Calculated properties

* RbTaW6S14 [P-6]: r2SCAN+rVV10 volume 24.0 Å^3/atom
* WRe3ON7H4 [P3m1]: r2SCAN+rVV10 volume 9.0 Å^3/atom